Co₂NiMgN (P4/mmm); DFT (PBEsol); E_f: -0.20 eV per atom
InGaPSb (P21/m), on the lattice of InAlPSb; HSE06 hybrid DFT; calculated band gap E_g: 0.00 eV